Computed values

DFT (r2SCAN) run on amorphous In-Ga-O with In:Ga = 1:2, Ga atom (bonded to 4 O at 1.78 to 1.93 Å), quenched, defect-free, sample ID 6 (remark: such values missed their lab check; a learned potential made the glass) finished: quadrupole coupling C_Q of ⁷¹Ga = 18.3 MHz, field-gradient asymmetry η = 0.81
HSE06 on r2SCAN geometries run on amorphous In-Ga-O with In:Ga = 1:5, Ga atom (neighbours O at 1.89, 1.90, 1.94, 2.03, 2.14 and 2.35 Å; nearest metal Ga at 2.84 Å; 2.49 Å from the defect) at interstitial H (charge +1; as a hydroxyl; nearest metals Ga at 2.3 Å, Ga at 2.5 Å, Ga at 2.5 Å, Ga at 2.7 Å and Ga at 3.2 Å) (remark: such values missed their lab check; a learned potential made the glass) finished: quadrupole coupling C_Q of ⁷¹Ga = -26.7 MHz, field-gradient asymmetry η = 0.42
HSE06 on r2SCAN geometries run on amorphous In-Ga-O with In:Ga = 1:1, Ga atom (bonded to 4 O at 1.79 to 1.89 Å) (the lower in coupling of 2 such), quenched, defect-free, sample ID 5 (remark: such values missed their lab check; a learned potential made the glass) finished: quadrupole coupling C_Q of ⁷¹Ga = -21.6 MHz
DFT (r2SCAN) run on amorphous Ga2O3 (a-Ga2O3), Ga atom (bonded to 5 O; to 6 O without the defect; 3.64 Å from the defect) at interstitial H (charge -1; as a hydroxyl; nearest metals Ga at 2.5 Å, Ga at 2.6 Å, Ga at 2.9 Å, Ga at 3.2 Å and Ga at 3.2 Å) (remark: such values missed their lab check; a learned potential made the glass; it may ionize in a larger cell; metals trap two of the electrons) finished: quadrupole coupling C_Q of ⁷¹Ga = 17.6 MHz, field-gradient asymmetry η = 0.34
DFT (r2SCAN) run on amorphous In-Ga-O with In:Ga = 2:1, Ga atom (bonded to 4 O at 1.84 to 1.90 Å), quenched, defect-free, sample ID 6 (remark: such values missed their lab check; a learned potential made the glass) finished: quadrupole coupling C_Q of ⁷¹Ga = 22.0 MHz, field-gradient asymmetry η = 0.16
DFT (r2SCAN) run on amorphous indium gallium zinc oxide with an atomic ratio of In:Ga:Zn = 3:2:1, Ga atom (bonded to 5 O at 1.91 to 1.98 Å), quenched, defect-free, sample ID 3 (remark: such values missed their lab check; a learned potential made the glass) finished: quadrupole coupling C_Q of ⁷¹Ga = 24.8 MHz, field-gradient asymmetry η = 0.42
DFT (r2SCAN) run on amorphous Ga-Zn-O with Ga:Zn = 1:1, Ga atom (bonded to 4 O at 1.83 to 1.86 Å) (the lower in coupling of 2 such), quenched, defect-free, sample ID 6 (remark: such values missed their lab check; a learned potential made the glass) finished: quadrupole coupling C_Q of ⁷¹Ga = -8.7 MHz, field-gradient asymmetry η = 0.77
DFT (r2SCAN) run on amorphous Ga-Zn-O with Ga:Zn = 5:1, Ga atom (bonded to 4 O; to 5 O without the defect; 3.04 Å from the defect) at interstitial H (charge +1; as a hydroxyl; nearest metals Ga at 2.4 Å, Ga at 2.5 Å, Ga at 2.9 Å, Ga at 3.0 Å and Ga at 3.0 Å) (remark: such values missed their lab check; a learned potential made the glass) finished: quadrupole coupling C_Q of ⁷¹Ga = -23.6 MHz, field-gradient asymmetry η = 0.57
DFT (r2SCAN) run on amorphous Ga-Zn-O with Ga:Zn = 1:2, Ga atom (bonded to 4 O at 1.83 to 1.95 Å), quenched, defect-free, sample ID 7 (remark: such values missed their lab check; a learned potential made the glass; the sign means little, as η is near 1) finished: quadrupole coupling C_Q of ⁷¹Ga = -12.4 MHz, field-gradient asymmetry η = 0.96
HSE06 on r2SCAN geometries run on amorphous indium gallium zinc oxide with an atomic ratio of In:Ga:Zn = 2:1:1, Ga atom (bonded to 5 O; 2.70 Å from the defect) at interstitial H (charge -1; as H on metal; nearest metals In at 1.8 Å, Ga at 1.9 Å, Ga at 2.7 Å, Ga at 3.2 Å and In at 3.2 Å) (remark: such values missed their lab check; a learned potential made the glass; the structure isn't a minimum in HSE06; usually not the lowest form at this charge; includes a lasting rearrangement of the glass) finished: quadrupole coupling C_Q of ⁷¹Ga = 21.3 MHz
HSE06 on r2SCAN geometries run on amorphous indium gallium zinc oxide with an atomic ratio of In:Ga:Zn = 2:3:1, Ga atom (bonded to 4 O; 3.51 Å from the defect) at an O vacancy holding two H (charge +2; as one H on metal and a hydroxyl; the missing O was bonded to 2 In and 2 Ga; nearest metals Ga at 1.9 Å, Ga at 2.4 Å, In at 2.5 Å, In at 3.0 Å and In at 3.4 Å) (remark: such values missed their lab check; a learned potential made the glass) finished: quadrupole coupling C_Q of ⁷¹Ga = 14.0 MHz
DFT (r2SCAN) run on amorphous In-Ga-Zn oxide (In:Ga:Zn = 1:3:6), Ga atom (bonded to 4 O; 3.39 Å from the defect) at an O vacancy holding one H (charge -1; as H on metal; the missing O was bonded to 1 Ga and 3 Zn; nearest metals Zn at 1.9 Å, Zn at 2.0 Å, Ga at 2.1 Å, Zn at 2.7 Å and Ga at 2.8 Å) (remark: such values missed their lab check; a learned potential made the glass; metals trap two of the electrons, and in HSE06 such forms are almost never as stable as charge +1) finished: quadrupole coupling C_Q of ⁷¹Ga = 5.8 MHz, field-gradient asymmetry η = 0.48
LAK on r2SCAN geometries run on amorphous In-Ga-Zn oxide (In:Ga:Zn = 1:4:1), Ga atom (bonded to 4 O; 3.18 Å from the defect) at an O vacancy (charge 0; the missing O was bonded to 2 Ga and 1 Zn; nearest metals Zn at 1.3 Å, Ga at 1.5 Å, Ga at 2.9 Å, Ga at 3.2 Å and Ga at 3.3 Å) (remark: such values missed their lab check; a learned potential made the glass) finished: quadrupole coupling C_Q of ⁷¹Ga = 11.0 MHz
LAK on r2SCAN geometries run on amorphous Ga-Zn oxide (Ga:Zn = 2:1), Ga atom (bonded to 4 O; 2.42 Å from the defect) at an O vacancy with two H 3.4 and 5.8 Å away (charge +2; as one H on metal and a hydroxyl; the missing O was bonded to 2 Ga and 1 Zn; the metals nearest to the vacant site are Ga at 1.7 Å, Ga at 2.0 Å, Zn at 2.2 Å, Ga at 3.3 Å and Zn at 3.4 Å) (remark: such values missed their lab check; a learned potential made the glass; includes a lasting rearrangement of the glass) finished: quadrupole coupling C_Q of ⁷¹Ga = 17.5 MHz
LAK on r2SCAN geometries run on amorphous In-Ga-Zn oxide (In:Ga:Zn = 3:1:2), Ga atom (bonded to 4 O; 3.58 Å from the defect) at an O vacancy with one H 2.0 Å away (charge -1; as H on metal; the missing O was bonded to 3 In; the metals nearest to the vacant site are In at 1.7 Å, In at 1.7 Å, In at 2.2 Å, Ga at 3.6 Å and Ga at 3.6 Å) (remark: such values missed their lab check; a learned potential made the glass; metals trap two of the electrons, and in HSE06 such forms are almost never as stable as charge +1) finished: quadrupole coupling C_Q of ⁷¹Ga = -9.5 MHz
LAK on r2SCAN geometries run on amorphous indium gallium zinc oxide with an atomic ratio of In:Ga:Zn = 3:1:1, Ga atom (bonded to 5 O; 3.40 Å from the defect) at interstitial H (charge +1; as a hydroxyl; nearest metals Zn at 2.2 Å, In at 2.4 Å, In at 2.6 Å, Ga at 2.6 Å and In at 2.9 Å) (remark: such values missed their lab check; a learned potential made the glass; the sign means little, as η is near 1) finished: quadrupole coupling C_Q of ⁷¹Ga = -9.2 MHz
HSE06 on r2SCAN geometries run on a-InGaZnO4 obtained at a quenching rate of 3 K ps⁻¹, Ga atom (bonded to 4 O at 1.82 to 1.88 Å) (the lower in coupling of 2 such), quenched, defect-free, sample ID 6 (remark: such values missed their lab check; a learned potential made the glass; the sign means little, as η is near 1) finished: quadrupole coupling C_Q of ⁷¹Ga = 11.1 MHz
HSE06 on r2SCAN geometries run on amorphous In-Ga-Zn oxide (In:Ga:Zn = 2:1:3), Ga atom (bonded to 4 O; 2.42 Å from the defect) at interstitial H (charge -1; as a hydroxyl; nearest metals Zn at 2.4 Å, Ga at 2.4 Å, Zn at 2.4 Å, Zn at 2.7 Å and Ga at 3.1 Å) (remark: such values missed their lab check; a learned potential made the glass; it may ionize in a larger cell; metals trap two of the electrons, and in HSE06 such forms are almost never as stable as charge +1) finished: quadrupole coupling C_Q of ⁷¹Ga = 25.3 MHz
DFT (r2SCAN) run on amorphous Ga-Zn-O with Ga:Zn = 1:5, Ga atom (bonded to 4 O at 1.84 to 1.89 Å), quenched, defect-free, sample ID 4 (remark: such values missed their lab check; a learned potential made the glass) finished: quadrupole coupling C_Q of ⁷¹Ga = 11.1 MHz, field-gradient asymmetry η = 0.49
LAK on r2SCAN geometries run on amorphous In-Ga-Zn oxide (In:Ga:Zn = 1:3:2), Ga atom (with a share of the trapped electrons; neighbours O at 1.86, 1.90, 1.91 and 2.10 Å; nearest metal In at 2.74 Å; 1.76 Å from the defect) at an O vacancy (charge 0; the missing O was bonded to 1 In and 2 Ga; nearest metals Ga at 1.8 Å, In at 1.8 Å, Ga at 2.8 Å, Ga at 3.3 Å and Zn at 3.3 Å) (remark: such values missed their lab check; a learned potential made the glass) finished: quadrupole coupling C_Q of ⁷¹Ga = 20.9 MHz, field-gradient asymmetry η = 0.85